Computed values

Formula	System	Theory	Remark	Result
a-InGaZnO (In:Ga:Zn = 2:1:1)	18 Zn atoms, defect-free quenched configuration #5	r2SCAN	not checked against measurements; a learned potential made the glass	Zn 1s XPS binding energy shift from the all-Zn average (initial-state approximation, mean of the 16 sites coordinated to 4 O) 0.02 eV
amorphous In-Ga-Zn oxide (In:Ga:Zn = 1:3:6)	42 Zn atoms, defect-free, quenched sample 1	r2SCAN	not checked against measurements; a learned potential made the glass	Zn 1s XPS binding energy shift from the all-Zn average (initial-state approximation, mean of the 30 sites coordinated to 4 O) -0.01 eV; Zn 1s XPS binding energy shift from the all-Zn average (initial-state approximation, mean of the 10 sites coordinated to 5 O) -0.08 eV
InGaZnO₄ with an amorphous structure	24 Zn atoms, defect-free quenched configuration #2	r2SCAN	not checked against measurements; a learned potential made the glass	Zn 1s XPS binding energy shift from the all-Zn average (initial-state approximation, mean of the 21 sites coordinated to 4 O) 0.06 eV